SiSe2 (Pa-3) was studied in PET-OMat-S (machine-learned potential) (remark: doubtful: it includes the strain energy of another functional's geometry), where its energy relative to the Ibam structure equals 453.5 meV/atom.